At the r2SCAN+rVV10 level, SiH2(NHtBu)2 adsorbed on dried amorphous SiO2, with strained, exposed Si and 1.4 free OH per nm² (coverage 0.69 per nm², intact) (remark: this method missed its lab check; one small patch, and a learned potential made the glass; the surface is metastable, as it has a lower form) shows a binding energy to the surface (negative if bound) of -1.94 eV.